Simulation summary

crystal  space group  theory  electron mobility at 300 K (mean over directions) [cm²/(V s)]  electron mobility at 300 K (in the basal plane) [cm²/(V s)]  electron mobility at 300 K (along c) [cm²/(V s)]  hole mobility at 300 K (mean over directions) [cm²/(V s)]  hole mobility at 300 K (in the basal plane) [cm²/(V s)]  hole mobility at 300 K (along c) [cm²/(V s)]
rhombohedral AlInN₂  R3̄m  PBEsol on HSE06 bands+SOC  1098  1045  1203  73.73  52.17  116.8